Computed values

C2H6P10S2 (space group P-1)
functional: rVV10
remark: without LO-TO splitting
ω_max(Γ): 2289 cm⁻¹

NaAgI6 (space group P-1)
functional: PET-OMAD-S (machine-learned potential)
remark: without LO-TO splitting
ω_max(Γ): 191 cm⁻¹

CeGd2In3 (space group P4/mmm)
functional: PET-OMat-S (machine-learned potential)
remark: without LO-TO splitting
ω_max(Γ): 127 cm⁻¹

BaSr3Zr4O12 (space group P-42m)
functional: SevenNet-l3i5 (machine-learned potential)
remark: without LO-TO splitting
ω_max(Γ): 784 cm⁻¹

V12Sn2SiGe (space group Fm-3)
functional: PET-OMat-S (machine-learned potential)
remark: without LO-TO splitting
ω_max(Γ): 338 cm⁻¹

C6H6N2OS2 (space group P21), at 1 GPa
functional: SevenNet-0+D3(BJ) (machine-learned potential)
remark: doubtful: it relaxed to a cell whose proportions differ from the given one's by over 8%; without LO-TO splitting
ω_max(Γ): 3332 cm⁻¹

Ni3CuAl2 (space group P3m1)
functional: MACE-MPA-0 (machine-learned potential)
remark: without LO-TO splitting
ω_max(Γ): 335 cm⁻¹

Ag3SnTe4 (space group Pmn21)
functional: SevenNet-l3i5 (machine-learned potential)
remark: without LO-TO splitting
ω_max(Γ): 179 cm⁻¹

C18H19F2FeN6O3S2 (space group Cc)
functional: rVV10
remark: without LO-TO splitting
ω_max(Γ): 3490 cm⁻¹

C5H7I2N5 (space group Pnma)
functional: SevenNet-0+D3(BJ) (machine-learned potential)
remark: doubtful: it relaxed to a cell whose proportions differ from the given one's by over 8%; without LO-TO splitting
ω_max(Γ): 3227 cm⁻¹

HfRhCoGa (space group F-43m)
functional: SevenNet-l3i5 (machine-learned potential)
remark: without LO-TO splitting
ω_max(Γ): 134 cm⁻¹

Ti3TaSn2 (space group P-3m1)
functional: DFT-PBEsol
remark: without LO-TO splitting
ω_max(Γ): 276 cm⁻¹

Ga3BiTe2 (space group I4/mmm)
functional: MACE-MPA-0 (machine-learned potential)
remark: without LO-TO splitting
ω_max(Γ): 126 cm⁻¹

HfPd4Zn (space group F-43m)
functional: DFT-PBEsol
remark: without LO-TO splitting
ω_max(Γ): 355 cm⁻¹

Sr2Pd4ZnPb3 (space group P-4m2)
functional: SevenNet-0 (machine-learned potential)
remark: without LO-TO splitting
ω_max(Γ): 145 cm⁻¹

Pd4Ir4Si3Ge (space group I4mm)
functional: DFT-PBEsol
remark: without LO-TO splitting
ω_max(Γ): 441 cm⁻¹